Calculated properties

Q: What does transition-state theory on RPBE//r2SCAN+rVV10 give for the reaction SiH4(g) → SiH3* + H* (dissociative adsorption) at the two atoms of one dimer (bare Si and bare Si) on clean Si(001)-2×1, strained by −3.0% in its plane (2.22 nm² cell) (remark: r2SCAN+rVV10 missed its lab check on barriers)?
A: The decadic logarithm of the rate per available site in 1/s, from the gas phase over the barrier, at 1 Torr and 400 °C is -0.4, the decadic logarithm of the rate per available site in 1/s, from the gas phase over the barrier, at 1 Torr and 600 °C is 0.4, the decadic logarithm of the rate per available site in 1/s, from the gas phase over the barrier, at 1 Torr and 800 °C is 1.0 and the decadic logarithm of the rate per available site in 1/s, from the gas phase over the barrier, at 1 Torr and 1000 °C is 1.4.

Task: estimate the transition-state theory on ωB97M-V//r2SCAN+rVV10 with a CCSD(T) cluster correction result for the etch step (*O)3SiF + HF(g) → (*O)2SiF2 + *OH (HF breaking the Si-O back bond) on amorphous SiO₂ surface with an OH density of 4.1 nm⁻² (initial bond lengths at one Si site: Si–F 1.58 Å, Si–O 1.60, 1.61, 1.63 Å, cell area 1.45 nm²) (remark: r2SCAN+rVV10 missed its lab check on barriers; one patch of a glass that a learned potential made; one site of one small amorphous model; the reference surface relaxed to a lower form; the surface is metastable, as it has a lower form).
Answer: log10 of the rate in s⁻¹ at which a free site reacts over the barrier with the gas at 1 Torr, 25 °C -14.0, log10 of the rate in s⁻¹ at which a free site reacts over the barrier with the gas at 1 Torr, 250 °C -7.0, log10 of the rate in s⁻¹ at which a free site reacts over the barrier with the gas at 1 Torr, 600 °C -3.2, log10 of the first-order rate constant in s⁻¹ for reaction of the adsorbed reactant at 25 °C -10.5, log10 of the first-order rate constant in s⁻¹ for reaction of the adsorbed reactant at 250 °C -0.7 and log10 of the first-order rate constant in s⁻¹ for reaction of the adsorbed reactant at 600 °C 4.5